| Crystal | Space group | Case | Theory | Result |
|---|---|---|---|---|
| CaHfN2 | P4/nmm | - | B3PW91 | theoretical Eg^dir 3.226 eV |
| Li2SnO3 | Cmmm, no. 65 | +1.2% uniaxial strain parallel to [100] | HSE06 | theoretical Eg^dir 4.408 eV; energy difference ΔE with respect to the unstrained lattice 1.134 meV/atom; stress along the uniaxial loading direction (positive for tension) 2.893 GPa |
| Ca4ClF7 | Pm, no. 6 | - | LDA | theoretical Eg^dir 5.562 eV |
| BeCdSi2P4 | I-4 | - | mBJ | theoretical Eg^dir 2.059 eV |
| Cu2CdSnS2Te2 | Fmm2 | at 2 GPa | HSE12s | theoretical Eg^dir 0.689 eV |
| LuRhF6 | R-3 | - | HSE06 | theoretical Eg^dir 4.538 eV |
| AlB4N3P2 | R3m, no. 160 | (0001) biaxial strain, ε = -2% | HSE06 | theoretical Eg^dir 2.155 eV |
| BeZn2Te3 | Imm2, no. 44 | - | DD-r2SCANH | theoretical Eg^dir 3.122 eV |